Calculated properties

HSE06 hybrid DFT gives interstitial O near the interface of amorphous HfO2 on amorphous InGaZn4O7 (0.5 Å into the amorphous InGaZn4O7 from interface 1, bonded to 1 Ga + 1 In + 2 Zn at charge 0, bonded to 1 Ga + 1 In + 2 Zn at charge -2) (remark: one site in one model; a metastable level; the glass itself may hold the carrier; includes a wider rearrangement of the stack; the defect moves or rebonds away from this site; this method missed its lab check) a thermodynamic charge-state transition energy (0/-1) measured from the valence band top of amorphous InGaZn<sub>4</sub>O<sub>7</sub> of 2.20 eV, a thermodynamic transition level (0/-1), energy below the conduction band minimum of amorphous InGaZn<sub>4</sub>O<sub>7</sub> of 0.27 eV, a thermodynamic charge-state transition energy (0/-1) measured from the valence band top of amorphous HfO<sub>2</sub> of 1.90 eV, a thermodynamic transition level (0/-1), energy below the conduction band minimum of amorphous HfO<sub>2</sub> of 3.65 eV, a thermodynamic charge-state transition energy (-1/-2) measured from the valence band top of amorphous InGaZn<sub>4</sub>O<sub>7</sub> of 1.64 eV and a thermodynamic transition level (-1/-2), energy below the conduction band minimum of amorphous InGaZn<sub>4</sub>O<sub>7</sub> of 0.83 eV.
TASK predicts that O_i point defect near the interface of a-Al<sub>2</sub>O<sub>3</sub> on a-InGaZn<sub>4</sub>O<sub>7</sub> (6.7 Å deep into amorphous InGaZn<sub>4</sub>O<sub>7</sub> (interface 1), Q = +2 bonded to 2 O, Q = -2 bonded to 1 Ga + 1 In + 2 Zn) (remark: one site in one model; a metastable level in HSE06; the glass itself may hold the carrier; the same calculation in HSE06 missed its lab check) has a thermodynamic charge-state transition energy (+1/0) measured from the valence band top of amorphous InGaZn<sub>4</sub>O<sub>7</sub> of 0.11 eV, a thermodynamic charge-state transition energy (0/-1) measured from the valence band top of amorphous InGaZn<sub>4</sub>O<sub>7</sub> of 0.55 eV and a thermodynamic charge-state transition energy (-1/-2) measured from the valence band top of amorphous InGaZn<sub>4</sub>O<sub>7</sub> of 0.39 eV.